Computed values

Sr$_2$PbTiO$_6$ in I4/m, tetragonal | HSE06 | theoretical band gap: 3.14 eV
CuAuSn, (001) film, thickness ≈ 13 Å, indexed as {001} in the underlying tetragonal cell, Sb substituted for the outermost Sn | PBE | theoretical band gap: 0.00 eV
ordered Sn$_{0.25}$Si$_{0.25}$Ge$_{0.5}$(1 1 0) slab in I$\bar{4}$2d, tetragonal, slab thickness 8.4 Å, H-passivated | GLLB-SC | theoretical band gap: 1.79 eV
Hg$_2$Zn$_3$S$_2$Te$_3$ in Cm, monoclinic | PBEsol | theoretical band gap: 0.00 eV